First-principles data

[transition-state theory on rev-vdW-DF2//r²SCAN+rVV10] Ge(111), with one H on each top Ge atom, etch step (*Ge)3GeH + H2O(g) + H2O(g) → (*Ge)2GeH(OH) + *GeH + H2O(g) (H2O breaking the Ge-Ge back bond, with a second H2O as the proton's relay), 1.25 nm² cell (remark: r2SCAN+rVV10 missed its lab check on barriers): log10 of the rate constant of crossing the barrier in s⁻¹ (from the adsorbed state, 25 °C) = -28.6, log10 of the rate constant of crossing the barrier in s⁻¹ (from the adsorbed state, 250 °C) = -12.3, log10 of the rate constant of crossing the barrier in s⁻¹ (from the adsorbed state, 600 °C) = -3.6
[transition-state theory on rev-vdW-DF2//r²SCAN+rVV10] H-covered Si(001)-2×1 with rebonded SB steps, reaction Si2H6(g) + H* → Si2H5* + H2(g) (exchange with a surface group; the molecule's Si atom gives one of its own H atoms to the leaving group, and takes the surface's) at a surface Si atom that is rebonded to a step, 4.73 nm² cell (remark: not checked against measurements): log10 of the rate constant of crossing the barrier in s⁻¹ (from the adsorbed state, 800 °C) = 4.5, log10 of the rate constant of crossing the barrier in s⁻¹ (from the adsorbed state, 1000 °C) = 6.0
[transition-state theory on ωB97M-V//r²SCAN+rVV10] α-cristobalite SiO2(101) with single silanols (one OH per surface Si) at 4.9 per nm², reaction O-Co(C5H5)* + H2O + H2O → O-Co(OH)* + CpH + H2O (co-reactant's ligand exchange; following O-H* + CoCp2 → O-Co(C5H5)* + CpH; the grafted Co is bonded to one O and one OH of the surface), 1.63 nm² cell (remark: r2SCAN+rVV10 missed its lab check on barriers; a spin crossing wasn't calculated; the products lie above the transition state; the reference surface isn't in its lowest form; the reference surface relaxed to a lower form): log10 of the rate constant of crossing the barrier in s⁻¹ (from the adsorbed state, 100 °C) = -14.7, log10 of the rate constant of crossing the barrier in s⁻¹ (from the adsorbed state, 200 °C) = -9.3, log10 of the rate constant of crossing the barrier in s⁻¹ (from the adsorbed state, 300 °C) = -5.9, log10 of the rate constant of crossing the barrier in s⁻¹ (from the adsorbed state, 400 °C) = -3.4
[transition-state theory on rev-vdW-DF2//r²SCAN+rVV10] otherwise clean silicon (001)-(2×1) surface whose top atomic layer is germanium, reaction BH* → B* + H* (decomposition of an adsorbed fragment; the group's H moves to a surface Ge atom that is three or more bonds from its site) bridging neighbouring atoms of two dimers in one row (Ge and Ge), 2.36 nm² cell (remark: r2SCAN+rVV10 missed its lab check on barriers; a lower path may exist; a spin crossing wasn't calculated; a state with two lone dangling bonds may have a lower, spin-polarized form; the reference surface relaxed to a lower form; the surface rearranged as it relaxed): log10 of the rate constant of crossing the barrier in s⁻¹ (400 °C) = -3.7, log10 of the rate constant of crossing the barrier in s⁻¹ (600 °C) = 0.3, log10 of the rate constant of crossing the barrier in s⁻¹ (800 °C) = 2.8, log10 of the rate constant of crossing the barrier in s⁻¹ (1000 °C) = 4.5
[transition-state theory on RPBE//r²SCAN+rVV10] OH-terminated α-Al2O3(0001) with a bridging-OH coverage of 15.3 per nm², reaction O-H* + O-GaMe2* → (O)2GaMe* + CH4 (later ligand exchange; following O-H* + GaMe3 → O-GaMe2* + CH4; the grafted Ga is bonded to one O and one OH of the surface), 1.37 nm² cell (remark: r2SCAN+rVV10 missed its lab check on barriers): log10 of the rate constant of crossing the barrier in s⁻¹ (100 °C) = -1.9, log10 of the rate constant of crossing the barrier in s⁻¹ (200 °C) = 1.3, log10 of the rate constant of crossing the barrier in s⁻¹ (300 °C) = 3.4, log10 of the rate constant of crossing the barrier in s⁻¹ (400 °C) = 4.9
[transition-state theory on HSE06-D3(BJ)//r²SCAN+rVV10 with a ωB97M-V cluster correction] (0001)-oriented β-Si3N4 covered by NH2 and NH species at respective areal densities of 6.0 and 6.0 per nm², etch step (*N)2(*NH)Zr(NH2) + HCl(g) → (*N)2(*NH)ZrCl + NH3(g) (HCl replacing NH2; Zr in place of the reacting Si atom; the site also has a dative bond to *NH), 1.50 nm² cell (remark: r2SCAN+rVV10 missed its lab check on barriers; a barrierless path may exist; a higher saddle may lie on the way; the products lie above the transition state; the saddle covers only a later part of the step; the saddle may be that of another motion): log10 of the rate constant of crossing the barrier in s⁻¹ (from the start of the path, 25 °C) = 6.3, log10 of the rate constant of crossing the barrier in s⁻¹ (from the start of the path, 250 °C) = 9.1, log10 of the rate constant of crossing the barrier in s⁻¹ (from the start of the path, 600 °C) = 10.6